r²SCAN+rVV10 predicts that interstitial S in Sc3SbTe2 (Immm) has a binding energy of one added S atom of 0.06 eV, a volume that one added S atom takes up of 34.2 Å³ and a change of the cell's net moment with one S atom added of 0.00 μB.

DFT (r2SCAN) gives S in an interstitial position in monoclinic CaAu₃Ga₃ (P2₁/m) (remark: with one Au atom pushed out of its site, with the framework broken) a binding energy of one added S atom of 0.41 eV.

DFT (r2SCAN) predicts that S in an interstitial position in tetragonal Fe₃AlSi₂ (P4/mmm) has a binding energy of one added S atom of -4.55 eV, a volume that one added S atom takes up of 21.7 Å³ and a change of the cell's net moment with one S atom added of 0.00 μB.

DFT (r2SCAN) gives S in an interstitial position in tetragonal ordered FeGe₀.₅Si₀.₅ (P4/mmm) a binding energy of one added S atom of -4.62 eV, a volume that one added S atom takes up of 31.9 Å³ and a change of the cell's net moment with one S atom added of 6.36 μB.

DFT (r2SCAN) gives S in an interstitial position in cubic MnCo₁₀B₃ (Fm-3m) a binding energy of one added S atom of -0.43 eV, a volume that one added S atom takes up of 5.5 Å³ and a change of the cell's net moment with one S atom added of -1.74 μB.

DFT (r2SCAN) gives interstitial S in Hf4N5 (I4/m) (remark: with the framework broken) a binding energy of one added S atom of -2.68 eV.

DFT (r2SCAN) predicts that S in an interstitial position in hexagonal Hf₄SiN₃ (P6₃/mmc) (remark: with the framework broken) has a binding energy of one added S atom of 0.64 eV.

DFT (r2SCAN) gives S in an interstitial position in monoclinic Ta₄Nb₂C₅ (C2/m) a binding energy of one added S atom of -1.09 eV, a volume that one added S atom takes up of 13.2 Å³ and a change of the cell's net moment with one S atom added of 0.00 μB.

DFT (r2SCAN) gives S in an interstitial position in orthorhombic Al₅Ge (Cmmm) a binding energy of one added S atom of -0.97 eV, a volume that one added S atom takes up of 34.6 Å³ and a change of the cell's net moment with one S atom added of 0.00 μB.

r²SCAN+rVV10 predicts that S in an interstitial position in tetragonal ordered Mg₀.₅Cd₀.₅Te (P-4m2) has a binding energy of one added S atom of -0.63 eV, a volume that one added S atom takes up of 19.8 Å³ and a change of the cell's net moment with one S atom added of 0.00 μB.

DFT (r2SCAN) predicts that interstitial S in weberite-type La3TaO7 (Cmcm) has a binding energy of one added S atom of -2.13 eV, a volume that one added S atom takes up of 19.9 Å³ and a change of the cell's net moment with one S atom added of 0.00 μB.

DFT (r2SCAN) predicts that S in an interstitial position in monoclinic Zr₅N₂ (C2/c) has a binding energy of one added S atom of 2.45 eV, a volume that one added S atom takes up of 12.0 Å³ and a change of the cell's net moment with one S atom added of 0.00 μB.

DFT (r2SCAN) gives S in an interstitial position in triclinic ordered NiGe₀.₁₂₅Si₀.₈₇₅ (P-1) (remark: sensitive to the k-mesh, with the framework broken) a binding energy of one added S atom of -3.04 eV.

DFT (r2SCAN) predicts that S in an interstitial position in tetragonal Fe₈Pt (I4/mmm) has a binding energy of one added S atom of -1.91 eV, a volume that one added S atom takes up of 17.8 Å³ and a change of the cell's net moment with one S atom added of -0.05 μB.

DFT (r2SCAN) predicts that S in an interstitial position in triclinic Pd₁₃B₂ (P-1) has a binding energy of one added S atom of -0.05 eV, a volume that one added S atom takes up of 19.9 Å³ and a change of the cell's net moment with one S atom added of 0.00 μB.

DFT (r2SCAN) gives S in an interstitial position in cubic Zr₃Cu₃O (Fd-3m) (remark: with a doubt in its output) a binding energy of one added S atom of 1.37 eV.

DFT (r2SCAN) predicts that S in an interstitial position in tetragonal NbPd₄Pt₄ (I4/mmm) has a binding energy of one added S atom of -1.61 eV, a volume that one added S atom takes up of 20.9 Å³ and a change of the cell's net moment with one S atom added of 0.00 μB.

DFT (r2SCAN) gives S in an interstitial position in orthorhombic YTa₂N₄ (Cmcm) (remark: with one N atom pushed out of its site) a binding energy of one added S atom of -5.13 eV and a volume that one added S atom takes up of 19.2 Å³.

DFT (r2SCAN) predicts that interstitial S in NiIr2 (Immm) has a binding energy of one added S atom of -3.32 eV, a volume that one added S atom takes up of 15.4 Å³ and a change of the cell's net moment with one S atom added of 0.00 μB.

DFT (r2SCAN) gives S in an interstitial position in cubic ordered Cd₀.₂₅Zn₀.₇₅Se (P-43m) a binding energy of one added S atom of -1.62 eV, a volume that one added S atom takes up of 21.4 Å³ and a change of the cell's net moment with one S atom added of 0.00 μB.

DFT (r2SCAN) gives S in an interstitial position in cubic ScHf₆N₈ (Fm-3m) a binding energy of one added S atom of -3.61 eV, a volume that one added S atom takes up of 11.8 Å³ and a change of the cell's net moment with one S atom added of 0.00 μB.

DFT (r2SCAN) gives interstitial S in Hf2Ta2C3 (C2/m) (remark: with one C atom pushed out of its site, with the framework broken) a binding energy of one added S atom of 0.25 eV.

DFT (r2SCAN) gives S in an interstitial position in FeB-type titanium monosilicide (Pnma) a binding energy of one added S atom of -2.75 eV, a volume that one added S atom takes up of 18.1 Å³ and a change of the cell's net moment with one S atom added of 0.00 μB.

DFT (r2SCAN) gives interstitial S in V8C7 (P4332) a binding energy of one added S atom of -1.51 eV, a volume that one added S atom takes up of 10.9 Å³ and a change of the cell's net moment with one S atom added of 0.00 μB.

DFT (r2SCAN) gives S in an interstitial position in orthorhombic IrGe (Pnma) (remark: in a cell of 16 atoms) a binding energy of one added S atom of -1.69 eV and a volume that one added S atom takes up of 20.5 Å³.

DFT (r2SCAN) predicts that interstitial S in Ba4(CN2)N2 (Pnma) (remark: with one N atom pushed out of its site) has a binding energy of one added S atom of 1.98 eV and a volume that one added S atom takes up of 54.4 Å³.

DFT (r2SCAN) gives S in an interstitial position in monoclinic Y₂Zr₂N₃ (C2/m) a binding energy of one added S atom of 2.63 eV, a volume that one added S atom takes up of 8.3 Å³ and a change of the cell's net moment with one S atom added of 0.00 μB.

DFT (r2SCAN) predicts that interstitial S in ErNi4In (F-43m) (remark: with the framework broken) has a binding energy of one added S atom of -1.05 eV.

DFT (r2SCAN) predicts that interstitial S in UZrC2 (R-3m) (remark: with one C atom pushed out of its site, with the framework broken) has a binding energy of one added S atom of 0.00 eV.

DFT (r2SCAN) predicts that interstitial S in Mg2Ag5Sn (Pbam) (remark: sensitive to the k-mesh) has a binding energy of one added S atom of -0.10 eV.

DFT (r2SCAN) gives S in an interstitial position in monoclinic Ti₅VC₄ (C2/m) a binding energy of one added S atom of 2.44 eV, a volume that one added S atom takes up of 14.3 Å³ and a change of the cell's net moment with one S atom added of 0.00 μB.

DFT (r2SCAN) gives S in an interstitial position in orthorhombic NbW₅ (Cmmm) (remark: sensitive to the k-mesh) a binding energy of one added S atom of -4.13 eV.